First-principles data

trigonal SnSi5(11-20) slab (#156), H-terminated 4.0 Å slab by DFT-r2SCAN => centre-to-centre vertical distance between the film's highest and lowest atoms other than hydrogen 2.166 Å, shortest distance between non-H atoms 2.339 Å
TiSSe (P3m1), sheet, 5 layers by PBE+D3(BJ) => avg. NN distance rNN 2.450 Å, vertical height h between the lowest and highest atoms 26.03 Å, mean layer spacing 5.759 Å
SnGeO4 (P2/c) by DFT-r2SCAN => unit-cell edge length a 4.554 Å, cell parameter along the b axis 5.515 Å, lattice parameter c 4.991 Å
4H-cadmium(II) iodide, 2D sheet, 3-layer stack by r2SCAN+rVV10 => CBM depth below vacuum 3.92 eV